Computed values

With PBEsol on HSE06 geometries, we obtain for a nearest-neighbor O_C–V_Si pair in 4H-silicon carbide (4H polytype, charge 0, spin 1, on the hexagonal site of C and the quasi-cubic site of Si, about Cs symmetry, nucleus: C with 3 Si at 1.82 to 1.84 Å, with the most spin, mean of 2 alike) a ¹³C isotropic hyperfine parameter a_iso of 48.7 MHz, a dipolar part of the ¹³C hyperfine interaction, (A∥ − A_iso)/2 of 21.4 MHz and an integrated spin magnetization in the atom's Voronoi volume of 0.504 electrons. With ωB97M-V/C-PCM//B3LYP-D4, we obtain for Si(CH3)(OH)2–OSi(OH)3 + H3PO4 (aqueous Si–O cleavage, low-k organosilicate cluster model) (3 further explicit waters, etchant at 1 mol/L, associative path) (remark: this method missed its lab check) a Gibbs free energy barrier at 25 °C (largest rise from the reactants or any preceding minimum) of 89.0 kJ mol⁻¹ and a base-10 logarithm of the per-bond Eyring rate in s⁻¹ at 25 °C and an etchant concentration of 1 mol L⁻¹ of -2.8. Calculations on dissociative electron ionisation of an isolated CHF2Cl molecule giving neutral CHFCl, F⁺ and 2 outgoing electrons with r²SCAN-D4//ωB97X-D3(BJ) yield a thermochemical threshold E_th(0 K) of 22.42 eV. Calculations on a self-supporting film (orientation (111), thickness 1.84 nm) of cobalt disilicide (Fm-3m) (18 atomic layers, both faces Si-terminated and cut 0.77 Å above the next Co layer, with 8.2 F atoms/nm² adsorbed in an ordered layer on the top face, 300 K, current along [1-21]) with r2SCAN meta-GGA (remark: not checked against measurements; partly reconstructed from the ideal cut) yield a G_ball/W of 16.9 G₀/nm, a G_ballistic/A of 0.710 ×10¹⁵ S/m², a ballistic conductance per unit area normalised by its bulk value of 0.874, a σ/σ_bulk in the constant relaxation time approximation with τ = τ_bulk of 0.726 and a ballistic conductance ratio G/G_clean (same crystallographic direction) of 0.873.